- Zr4BC3 in Pm-3m, No. 221, spin-restricted: DFT (r2SCAN) atomic volume 13.4 Å^3/atom